Calculated properties

At the HSE06 level, Cs₂Li₂ThO₄ (cesium lithium thorium oxide) in C2/m shows a Debye temperature (elastic) of 238.3 K.